DFT results

According to PBEsol + dilute-defect thermodynamics, Al2Lu (space group Fd-3m) (0.2 at.% excess Al) (remark: the same calculation in r2SCAN missed its lab check on diffusion in compounds; a lower path may exist) has a Q_eff (300 °C, Lu interstitial, formation + migration) of 6.84 eV.